First-principles data

crystal & space group & functional & result \\
\hline
NaBBr4 & Cmcm & PBEsol & crystal density 3.244 g/cc; mean nearest-neighbour distance 2.180 angstrom; lattice parameter a 9.620 angstrom; lattice parameter b 7.368 angstrom; c 10.21 angstrom; d$_{avg}$ (Br site to first-shell neighbours) 2.021 angstrom \\
Nb2ZrCN2 & I4/mmm & PBEsol & out-of-plane (c-axis) ρλ product 14.18 10⁻¹⁶ Ω m² \\